## gaseous Y(NH2)(NMe2)2, name: amidobis(dimethylamido)yttrium
G0W0@ωB97X-D3(BJ)//ωB97X-D3(BJ) results
remark: not checked against measurements
binding energy of occupied level 1 (counted from the highest, with levels of like energy grouped): 7.7 eV
binding energy of occupied level 2 (counted from the highest, with levels of like energy grouped): 8.0 eV
binding energy of occupied level 3 (counted from the highest, with levels of like energy grouped): 8.8 eV
binding energy of occupied level 4 (counted from the highest, with levels of like energy grouped): 10.3 eV
binding energy of occupied level 5 (counted from the highest, with levels of like energy grouped): 11.6 eV
binding energy of occupied level 6 (counted from the highest, with levels of like energy grouped): 12.7 eV

## gaseous Hf(OMe), name: methoxohafnium
G0W0@ωB97X-D3(BJ)//ωB97X-D3(BJ) results
remark: not checked against measurements
binding energy of occupied level 1 (counted from the highest, with levels of like energy grouped): 5.9 eV
binding energy of occupied level 2 (counted from the highest, with levels of like energy grouped): 6.5 eV
binding energy of occupied level 3 (counted from the highest, with levels of like energy grouped): 7.1 eV
binding energy of occupied level 4 (counted from the highest, with levels of like energy grouped): 11.3 eV
binding energy of occupied level 5 (counted from the highest, with levels of like energy grouped): 15.8 eV
binding energy of occupied level 6 (counted from the highest, with levels of like energy grouped): 15.9 eV

## gaseous SnHEt, name: ethylhydridotin
G0W0@ωB97X-D3(BJ)//ωB97X-D3(BJ) results
binding energy of occupied level 1 (counted from the highest, with levels of like energy grouped): 8.3 eV

## gaseous 4-MeOC6H4NH2, name: 4-methoxyaniline
G0W0@ωB97X-D3(BJ)//ωB97X-D3(BJ) results
binding energy of occupied level 1 (counted from the highest, with levels of like energy grouped): 7.4 eV
binding energy of occupied level 2 (counted from the highest, with levels of like energy grouped): 9.1 eV
binding energy of occupied level 3 (counted from the highest, with levels of like energy grouped): 10.3 eV
binding energy of occupied level 4 (counted from the highest, with levels of like energy grouped): 11.7 eV
binding energy of occupied level 5 (counted from the highest, with levels of like energy grouped): 12.1 eV
binding energy of occupied level 6 (counted from the highest, with levels of like energy grouped): 12.6 eV

## gaseous BMe3, name: trimethylborane
G0W0@ωB97X-D3(BJ)//ωB97X-D3(BJ) results
binding energy of occupied level 1 (counted from the highest, with levels of like energy grouped): 11.2 eV
binding energy of occupied level 2 (counted from the highest, with levels of like energy grouped): 13.3 eV
binding energy of occupied level 3 (counted from the highest, with levels of like energy grouped): 13.6 eV
binding energy of occupied level 4 (counted from the highest, with levels of like energy grouped): 14.6 eV
binding energy of occupied level 5 (counted from the highest, with levels of like energy grouped): 15.3 eV

## gaseous AlH2Br, name: bromodihydridoaluminium
G0W0@ωB97X-D3(BJ)//ωB97X-D3(BJ) results
binding energy of occupied level 1 (counted from the highest, with levels of like energy grouped): 10.9 eV

## gaseous InH, name: indium monohydride
G0W0@ωB97X-D3(BJ)//ωB97X-D3(BJ) results
binding energy of occupied level 1 (counted from the highest, with levels of like energy grouped): 8.0 eV

## gaseous HfF3(NH2), name: amidotrifluorohafnium
G0W0@ωB97X-D3(BJ)//ωB97X-D3(BJ) results
remark: not checked against measurements
binding energy of occupied level 1 (counted from the highest, with levels of like energy grouped): 10.7 eV
binding energy of occupied level 2 (counted from the highest, with levels of like energy grouped): 14.1 eV
binding energy of occupied level 3 (counted from the highest, with levels of like energy grouped): 14.8 eV
binding energy of occupied level 4 (counted from the highest, with levels of like energy grouped): 15.4 eV
binding energy of occupied level 5 (counted from the highest, with levels of like energy grouped): 15.9 eV
binding energy of occupied level 6 (counted from the highest, with levels of like energy grouped): 17.1 eV

## gaseous PbOCl, name: chlorooxolead
G0W0@ωB97X-D3(BJ)//ωB97X-D3(BJ) results
remark: not checked against measurements
binding energy of occupied level 1 (counted from the highest, with levels of like energy grouped): 10.4 eV
binding energy of occupied level 2 (counted from the highest, with levels of like energy grouped): 10.7 eV
binding energy of occupied level 3 (counted from the highest, with levels of like energy grouped): 10.8 eV
binding energy of occupied level 4 (counted from the highest, with levels of like energy grouped): 11.4 eV
binding energy of occupied level 5 (counted from the highest, with levels of like energy grouped): 11.4 eV
binding energy of occupied level 6 (counted from the highest, with levels of like energy grouped): 11.5 eV

## gaseous IrCl, name: iridium monochloride
G0W0@ωB97X-D3(BJ)//ωB97X-D3(BJ) results
remark: not checked against measurements
binding energy of occupied level 1 (counted from the highest, with levels of like energy grouped): 8.7 eV
binding energy of occupied level 2 (counted from the highest, with levels of like energy grouped): 8.7 eV
binding energy of occupied level 3 (counted from the highest, with levels of like energy grouped): 9.3 eV
binding energy of occupied level 4 (counted from the highest, with levels of like energy grouped): 9.6 eV
binding energy of occupied level 5 (counted from the highest, with levels of like energy grouped): 9.7 eV
binding energy of occupied level 6 (counted from the highest, with levels of like energy grouped): 10.0 eV

## gaseous Zr(OH)2, name: dihydroxozirconium
G0W0@ωB97X-D3(BJ)//ωB97X-D3(BJ) results
remark: not checked against measurements; a ground state's spin is unsure
binding energy of occupied level 1 (counted from the highest, with levels of like energy grouped): 6.4 eV
binding energy of occupied level 2 (counted from the highest, with levels of like energy grouped): 6.6 eV
binding energy of occupied level 3 (counted from the highest, with levels of like energy grouped): 11.5 eV
binding energy of occupied level 4 (counted from the highest, with levels of like energy grouped): 12.0 eV
binding energy of occupied level 5 (counted from the highest, with levels of like energy grouped): 15.6 eV
binding energy of occupied level 6 (counted from the highest, with levels of like energy grouped): 17.1 eV

## gaseous Co(iPr-amd)2, name: bis(N,N'-diisopropylacetamidinato)cobalt
G0W0@ωB97X-D3(BJ)//ωB97X-D3(BJ) results
remark: not checked against measurements
binding energy of occupied level 1 (counted from the highest, with levels of like energy grouped): 7.1 eV
binding energy of occupied level 2 (counted from the highest, with levels of like energy grouped): 7.2 eV
binding energy of occupied level 3 (counted from the highest, with levels of like energy grouped): 7.3 eV
binding energy of occupied level 4 (counted from the highest, with levels of like energy grouped): 7.5 eV
binding energy of occupied level 5 (counted from the highest, with levels of like energy grouped): 7.9 eV
binding energy of occupied level 6 (counted from the highest, with levels of like energy grouped): 8.0 eV

## gaseous ZrF4(py), name: tetrafluoro(pyridine)zirconium
G0W0@ωB97X-D3(BJ)//ωB97X-D3(BJ) results
remark: not checked against measurements
binding energy of occupied level 1 (counted from the highest, with levels of like energy grouped): 10.7 eV
binding energy of occupied level 2 (counted from the highest, with levels of like energy grouped): 11.5 eV
binding energy of occupied level 3 (counted from the highest, with levels of like energy grouped): 12.0 eV
binding energy of occupied level 4 (counted from the highest, with levels of like energy grouped): 13.8 eV
binding energy of occupied level 5 (counted from the highest, with levels of like energy grouped): 14.0 eV
binding energy of occupied level 6 (counted from the highest, with levels of like energy grouped): 14.1 eV

## gaseous TeEtF, name: ethylfluorotellurium
G0W0@ωB97X-D3(BJ)//ωB97X-D3(BJ) results
binding energy of occupied level 1 (counted from the highest, with levels of like energy grouped): 8.3 eV

## gaseous CuCp(OH2), name: aqua(cyclopentadienyl)copper
G0W0@ωB97X-D3(BJ)//ωB97X-D3(BJ) results
remark: not checked against measurements
binding energy of occupied level 1 (counted from the highest, with levels of like energy grouped): 7.0 eV
binding energy of occupied level 2 (counted from the highest, with levels of like energy grouped): 8.6 eV
binding energy of occupied level 3 (counted from the highest, with levels of like energy grouped): 9.0 eV
binding energy of occupied level 4 (counted from the highest, with levels of like energy grouped): 9.6 eV
binding energy of occupied level 5 (counted from the highest, with levels of like energy grouped): 12.2 eV
binding energy of occupied level 6 (counted from the highest, with levels of like energy grouped): 12.4 eV

## gaseous Mn(SiH3)(CO)4, name: tetracarbonyl(silyl)manganese
G0W0@ωB97X-D3(BJ)//ωB97X-D3(BJ) results
remark: not checked against measurements
binding energy of occupied level 1 (counted from the highest, with levels of like energy grouped): 8.8 eV
binding energy of occupied level 2 (counted from the highest, with levels of like energy grouped): 9.1 eV
binding energy of occupied level 3 (counted from the highest, with levels of like energy grouped): 9.2 eV
binding energy of occupied level 4 (counted from the highest, with levels of like energy grouped): 12.1 eV
binding energy of occupied level 5 (counted from the highest, with levels of like energy grouped): 14.7 eV
binding energy of occupied level 6 (counted from the highest, with levels of like energy grouped): 15.0 eV